Simulation summary

Task: estimate the r2SCAN result for Dion–Jacobson Nb3Ba2CsO10.
Answer: hydrogenic donor binding energy 3.62 meV, donor Bohr radius 23.9 angstrom and ε_static (point-charge screening) 95.1

Q: What does r2SCAN give for Mg3In2AlP3Se2S (Pmn21)?
A: The theoretical smallest direct gap is 2.28 eV.

Task: estimate the r2SCAN result for Rb2Na2Bi2Ge2O13C2 (C2).
Answer: total magnetic moment per atom 0.00 Bohr magnetons per atom

Task: estimate the r2SCAN result for Re24Ti5 (I-43m) (spin-paired calculation).
Answer: ρ 17.70 g/cm^3, cohesion energy 7.31 eV per atom and DOS at EF 0.868 per eV per atom

Task: estimate the r2SCAN result for SnNbZr2YC3 (P63mc).
Answer: ρ 6.86 g/cm^3, cohesion energy 6.81 eV per atom and DOS at EF 0.28 per eV per atom

Q: What does r2SCAN give for Al2WC3 (Cmc21)?
A: The total magnetic moment per atom is 0.00 Bohr magnetons per atom.

Task: estimate the r2SCAN result for Nb8Mn3LiO16 (P2).
Answer: ρ 5.96 g/cm^3, cohesion energy 6.34 eV per atom and DOS at EF 0.119 per eV per atom

Task: estimate the r2SCAN result for Bi6SeO12 (R-3).
Answer: theoretical band-gap energy 2.29 eV

Q: What does PBEsol give for Cu3Li (P63/mmc)?
A: The volume per atom is 11.4 Å3/atom.

Task: estimate the r2SCAN result for thorium(IV) chloride (I41/amd).
Answer: E_f -2.50 eV per atom
Measurements on it find a formation enthalpy of -285 kcal/mol (298 K).

Task: estimate the r2SCAN result for Bi3GeVMoO12 (P21/m).
Answer: shear modulus of elasticity 23 GPa and Young modulus 56 GPa

Q: What does PBEsol give for Ta2HfKN4 (P-3m1)?
A: The total magnetic moment per atom is 0.00 Bohr magnetons per atom.

Q: What does r2SCAN+rVV10 give for lithium monoboride (P63/mmc)?
A: The volume per atom is 10.8 Å3/atom.

Q: What does PBEsol give for In2SeS2 (Pbcn)?
A: The shear modulus of elasticity is 22 GPa and the Young modulus is 61 GPa.

Task: estimate the r2SCAN result for Ca3Ga3TaSi2O14 (P321).
Answer: high-frequency dielectric constant ε∞ 3.27, lowest zone-centre optical mode frequency 47 1/cm and highest zone-centre vibrational frequency including the LO shift 1038 1/cm

Q: What does r2SCAN give for Y2LaO4 (Cmcm)?
A: The bulk elastic modulus is 149 GPa.